First-principles data

amorphous SiO2 with 4.1 OH/nm², reaction O-H* + Hf(MeCp)2Me(OMe) → O-Hf(MeCp)2(OMe)* + CH4 (Hf(MeCp)2Me(OMe) = methoxo(methyl)bis(methylcyclopentadienyl)hafnium) at a full inhibitor layer of bis(dimethylamino)dimethylsilane (bound by SiMe2(NMe2)2 + H* → SiC4H12N* + C2H7N; 2.1 per nm²), less one molecule per cell,, in-plane cell area 1.45 nm², pressure of the gas 10 Pa; transition-state theory on HSE06-D3(BJ)//r2SCAN+rVV10 (remark: not checked against measurements; one patch of a glass that a learned potential made; the reference layer relaxed to a lower form; the slab has a lower form; with estimated vibrations); log10 of the site-normalized net reaction rate in s⁻¹ at 150 °C, with competing channels neglected: -5.5; log10 of the site-normalized net reaction rate in s⁻¹ at 250 °C, with competing channels neglected: -5.2; log10 of the site-normalized net reaction rate in s⁻¹ at 350 °C, with competing channels neglected: -4.9